DFT results

Task: estimate the r²SCAN + T-matrix and Boltzmann transport result for a vacancy on O's site in ZnInGaO4 (R3m) (ordered model, (1 Ga + 3 Zn)-coordinated O site, charge +2, no free-carrier scattering, 1e20 defects/cm³, averaged over directions) (remark: this method missed its lab check on dopants that give free carriers; the defect's scattering is probably a little low; the real, disordered material conducts heat much less well; a lower structure may have been missed; this charge state may not be the stable one).
Answer: lattice thermal conductivity (LTC) at T = 200 K 28.7 W/m·K, lattice thermal conductivity (LTC) at T = 400 K 13.7 W/m·K and lattice thermal conductivity (LTC) at T = 600 K 9.19 W/m·K

Q: What does PBEsol (partly with r²SCAN force constants) + T-matrix and Boltzmann transport give for Ni in an interstitial position (Ni_i) in monoclinic hafnium oxide (charge +2, no free-carrier scattering, 1e20 defects/cm³, averaged over directions) (remark: the same calculation in r2SCAN missed its lab check on dopants that give free carriers; the defect's scattering is probably a little low; the host's anharmonic force constants fit less well than usual)?
A: The lattice thermal conductivity (LTC) at T = 200 K is 17.3 W/m·K, the lattice thermal conductivity (LTC) at T = 400 K is 8.57 W/m·K and the lattice thermal conductivity (LTC) at T = 600 K is 5.91 W/m·K.

Task: estimate the HSE06 (partly with r²SCAN force constants) + T-matrix and Boltzmann transport result for Mo replacing Ga (Mo_Ga) in GaP (gallium phosphide) (charge -1, no free-carrier scattering, 1e20 defects/cm³) (remark: the same calculation in r2SCAN missed its lab check on dopants that give free carriers; the defect's scattering is probably a little low; from a small supercell, whose images affect the defect strongly).
Answer: lattice thermal conductivity (LTC) at T = 200 K 128 W/m·K, lattice thermal conductivity (LTC) at T = 400 K 63.0 W/m·K and lattice thermal conductivity (LTC) at T = 600 K 40.7 W/m·K

Task: estimate the HSE06 (partly with r²SCAN force constants) + T-matrix and Boltzmann transport result for Y replacing In (Y_In) in bixbyite indium oxide (C2-symmetric In site, neutral, 1e20 defects/cm³) (remark: the same calculation in r2SCAN missed its lab check).
Answer: lattice thermal conductivity (LTC) at T = 200 K 21.6 W/m·K, lattice thermal conductivity (LTC) at T = 400 K 9.16 W/m·K and lattice thermal conductivity (LTC) at T = 600 K 6.14 W/m·K

Task: estimate the PBEsol (partly with r²SCAN force constants) + T-matrix and Boltzmann transport result for Ti replacing Si (Ti_Si) in zincblende silicon carbide (neutral, 1e20 defects/cm³) (remark: the same calculation in r2SCAN missed its lab check; may not be converged in the phonon mesh; from a small supercell, whose images affect the defect strongly).
Answer: lattice thermal conductivity (LTC) at T = 200 K 398 W/m·K, lattice thermal conductivity (LTC) at T = 400 K 195 W/m·K and lattice thermal conductivity (LTC) at T = 600 K 134 W/m·K

Q: What does HSE06 (partly with r²SCAN force constants) + T-matrix and Boltzmann transport give for Br replacing O (Br_O) in α-alumina (R-3c, No. 167) (charge +1, no free-carrier scattering, 1e20 defects/cm³, averaged over directions) (remark: the same calculation in r2SCAN missed its lab check on dopants that give free carriers; the defect's scattering is probably a little low)?
A: The lattice thermal conductivity (LTC) at T = 200 K is 44.2 W/m·K, the lattice thermal conductivity (LTC) at T = 400 K is 20.5 W/m·K and the lattice thermal conductivity (LTC) at T = 600 K is 14.1 W/m·K.

Task: estimate the PBEsol (partly with r²SCAN force constants) + T-matrix and Boltzmann transport result for As replacing N (As_N) in β-silicon nitride (6h N site, charge +2, As relaxed off the site, like an interstitial beside a vacancy, no free-carrier scattering, 1e20 defects/cm³, averaged over directions) (remark: the same calculation in r2SCAN missed its lab check on dopants that give free carriers; the defect's scattering is probably a little low; this method makes the pure crystal's conductivity far too high).
Answer: lattice thermal conductivity (LTC) at T = 200 K 61.6 W/m·K, lattice thermal conductivity (LTC) at T = 400 K 39.9 W/m·K and lattice thermal conductivity (LTC) at T = 600 K 30.6 W/m·K

Q: What does HSE06 (partly with r²SCAN force constants) + T-matrix and Boltzmann transport give for Sn replacing Mg (Sn_Mg) in MgO (magnesium oxide) (charge +2, no free-carrier scattering, 1e20 defects/cm³) (remark: the same calculation in r2SCAN missed its lab check on dopants that give free carriers; the defect's scattering is probably a little low)?
A: The lattice thermal conductivity (LTC) at T = 200 K is 55.0 W/m·K, the lattice thermal conductivity (LTC) at T = 400 K is 30.3 W/m·K and the lattice thermal conductivity (LTC) at T = 600 K is 20.4 W/m·K.

Task: estimate the PBEsol (partly with r²SCAN force constants) + T-matrix and Boltzmann transport result for Cr on Ga's site in beta-Ga2O3 (C2/m) (octahedral Ga site, neutral, 3 unpaired electrons, 1e20 defects/cm³, averaged over directions) (remark: the same calculation in r2SCAN missed its lab check; leaves out scattering by the defect's spin or reorientation).
Answer: lattice thermal conductivity (LTC) at T = 200 K 27.4 W/m·K, lattice thermal conductivity (LTC) at T = 400 K 11.9 W/m·K and lattice thermal conductivity (LTC) at T = 600 K 7.73 W/m·K

Q: What does r²SCAN + T-matrix and Boltzmann transport give for Au replacing In (Au_In) in InP (indium phosphide) (neutral, 2 unpaired electrons, 1e20 defects/cm³) (remark: this method missed its lab check; leaves out scattering by the defect's spin or reorientation; sensitive to a small gap between the defect's levels)?
A: The lattice thermal conductivity (LTC) at T = 200 K is 15.9 W/m·K, the lattice thermal conductivity (LTC) at T = 400 K is 10.8 W/m·K and the lattice thermal conductivity (LTC) at T = 600 K is 8.20 W/m·K.

Q: What does HSE06 (partly with r²SCAN force constants) + T-matrix and Boltzmann transport give for Y replacing Ga (Y_Ga) in GaN (gallium nitride) (neutral, 1e20 defects/cm³, averaged over directions) (remark: the same calculation in r2SCAN missed its lab check; from a small supercell, whose images affect the defect strongly)?
A: The lattice thermal conductivity (LTC) at T = 200 K is 177 W/m·K, the lattice thermal conductivity (LTC) at T = 400 K is 99.4 W/m·K and the lattice thermal conductivity (LTC) at T = 600 K is 70.8 W/m·K.

Q: What does PBEsol (partly with r²SCAN force constants) + T-matrix and Boltzmann transport give for Zn replacing B in c-boron nitride (defect charge -1, concentration 1e20 cm⁻³, carrier-phonon scattering not included) (remark: the same calculation in r2SCAN missed its lab check on dopants that give free carriers; the defect's scattering is probably a little low)?
A: The lattice thermal conductivity (LTC) at T = 200 K is 532 W/m·K, the lattice thermal conductivity (LTC) at T = 400 K is 315 W/m·K and the lattice thermal conductivity (LTC) at T = 600 K is 265 W/m·K.

Task: estimate the PBEsol (partly with r²SCAN force constants) + T-matrix and Boltzmann transport result for H on Si's site in diamond cubic Si (Fd-3m) (charge +1, H relaxed off the site, like an interstitial beside a vacancy, no free-carrier scattering, 1e20 defects/cm³) (remark: the same calculation in r2SCAN missed its lab check on dopants that give free carriers; from a small supercell, whose images affect the defect strongly; rough, as an atom is too loosely held to be harmonic; sensitive to a small gap between the defect's levels).
Answer: lattice thermal conductivity (LTC) at T = 200 K 35.8 W/m·K, lattice thermal conductivity (LTC) at T = 400 K 25.5 W/m·K and lattice thermal conductivity (LTC) at T = 600 K 20.0 W/m·K

Q: What does r²SCAN + T-matrix and Boltzmann transport give for interstitial Cr in cubic BAs (F-43m) (neutral, 1e20 defects/cm³) (remark: this method missed its lab check)?
A: The lattice thermal conductivity (LTC) at T = 200 K is 170 W/m·K, the lattice thermal conductivity (LTC) at T = 400 K is 93.9 W/m·K and the lattice thermal conductivity (LTC) at T = 600 K is 72.2 W/m·K.

Task: estimate the r²SCAN + T-matrix and Boltzmann transport result for P replacing Ge (P_Ge) in zincblende GeSi (ordered model, charge +1, no free-carrier scattering, 1e20 defects/cm³) (remark: this method missed its lab check on dopants that give free carriers; the real, disordered material conducts heat much less well).
Answer: lattice thermal conductivity (LTC) at T = 200 K 131 W/m·K, lattice thermal conductivity (LTC) at T = 400 K 70.2 W/m·K and lattice thermal conductivity (LTC) at T = 600 K 48.4 W/m·K

Task: estimate the r²SCAN + T-matrix and Boltzmann transport result for Y on C's site in C (Fd-3m) (neutral, 1 unpaired electron, 1e20 defects/cm³) (remark: this method missed its lab check; leaves out scattering by the defect's spin or reorientation; rough, as a distortion around the defect is nearly unstable).
Answer: lattice thermal conductivity (LTC) at T = 200 K 326 W/m·K, lattice thermal conductivity (LTC) at T = 400 K 341 W/m·K and lattice thermal conductivity (LTC) at T = 600 K 330 W/m·K

Task: estimate the r²SCAN + T-matrix and Boltzmann transport result for Na on Al's site in wurtzite AlN (P63mc) (charge -2, no free-carrier scattering, 1e20 defects/cm³, averaged over directions) (remark: this method missed its lab check on dopants that give free carriers; the defect's scattering is probably a little low).
Answer: lattice thermal conductivity (LTC) at T = 200 K 280 W/m·K, lattice thermal conductivity (LTC) at T = 400 K 133 W/m·K and lattice thermal conductivity (LTC) at T = 600 K 91.0 W/m·K

Task: estimate the PBEsol (partly with r²SCAN force constants) + T-matrix and Boltzmann transport result for substitutional S (S_Ge) in Ge (germanium) (neutral, 1e20 defects/cm³) (remark: the same calculation in r2SCAN missed its lab check; rough, as its electronic state depends on the k-points; the host's gap nearly or wholly closes in this functional; the force constants are rough).
Answer: lattice thermal conductivity (LTC) at T = 200 K 41.7 W/m·K, lattice thermal conductivity (LTC) at T = 400 K 23.9 W/m·K and lattice thermal conductivity (LTC) at T = 600 K 16.5 W/m·K

Task: estimate the r²SCAN + T-matrix and Boltzmann transport result for As on Al's site in AlSb (F-43m) (neutral, 1e20 defects/cm³) (remark: this method missed its lab check).
Answer: lattice thermal conductivity (LTC) at T = 200 K 27.3 W/m·K, lattice thermal conductivity (LTC) at T = 400 K 17.4 W/m·K and lattice thermal conductivity (LTC) at T = 600 K 12.7 W/m·K

Q: What does HSE06 (partly with r²SCAN force constants) + T-matrix and Boltzmann transport give for interstitial B in zinc-blende AlAs (F-43m) (charge +1, no free-carrier scattering, 1e20 defects/cm³) (remark: the same calculation in r2SCAN missed its lab check on dopants that give free carriers; the defect's scattering is probably a little low; from a small supercell, whose images affect the defect strongly)?
A: The lattice thermal conductivity (LTC) at T = 200 K is 42.6 W/m·K, the lattice thermal conductivity (LTC) at T = 400 K is 26.0 W/m·K and the lattice thermal conductivity (LTC) at T = 600 K is 19.3 W/m·K.

Q: What does PBEsol (partly with r²SCAN force constants) + T-matrix and Boltzmann transport give for Na in an interstitial position (Na_i) in GaAs (gallium arsenide) (charge +1, no free-carrier scattering, 1e20 defects/cm³) (remark: the same calculation in r2SCAN missed its lab check on dopants that give free carriers; the defect's scattering is probably a little low)?
A: The lattice thermal conductivity (LTC) at T = 200 K is 41.5 W/m·K, the lattice thermal conductivity (LTC) at T = 400 K is 20.9 W/m·K and the lattice thermal conductivity (LTC) at T = 600 K is 13.7 W/m·K.

Q: What does HSE06 (partly with r²SCAN force constants) + T-matrix and Boltzmann transport give for P replacing O (P_O) in wurtzite beryllium oxide (P6_3mc, No. 186) (neutral, 1 unpaired electron, 1e20 defects/cm³, averaged over directions) (remark: the same calculation in r2SCAN missed its lab check; leaves out scattering by the defect's spin or reorientation; the change in the bonds probably reaches beyond the atoms calculated; from a small supercell, whose images affect the defect strongly)?
A: The lattice thermal conductivity (LTC) at T = 200 K is 198 W/m·K, the lattice thermal conductivity (LTC) at T = 400 K is 125 W/m·K and the lattice thermal conductivity (LTC) at T = 600 K is 93.3 W/m·K.

Q: What does PBEsol (partly with r²SCAN force constants) + T-matrix and Boltzmann transport give for Ge on Al's site in zinc-blende AlP (F-43m) (charge +1, no free-carrier scattering, 1e20 defects/cm³) (remark: the same calculation in r2SCAN missed its lab check on dopants that give free carriers; the defect's scattering is probably a little low)?
A: The lattice thermal conductivity (LTC) at T = 200 K is 81.3 W/m·K, the lattice thermal conductivity (LTC) at T = 400 K is 41.1 W/m·K and the lattice thermal conductivity (LTC) at T = 600 K is 27.4 W/m·K.

Task: estimate the PBEsol (partly with r²SCAN force constants) + T-matrix and Boltzmann transport result for Ge replacing Ga (Ge_Ga) in GaSb (gallium antimonide) (charge +1, no free-carrier scattering, 1e20 defects/cm³) (remark: the same calculation in r2SCAN missed its lab check on dopants that give free carriers; the defect's scattering is probably a little low; the change in the bonds probably reaches beyond the atoms calculated; the host's gap nearly or wholly closes in this functional).
Answer: lattice thermal conductivity (LTC) at T = 200 K 45.6 W/m·K, lattice thermal conductivity (LTC) at T = 400 K 19.7 W/m·K and lattice thermal conductivity (LTC) at T = 600 K 11.6 W/m·K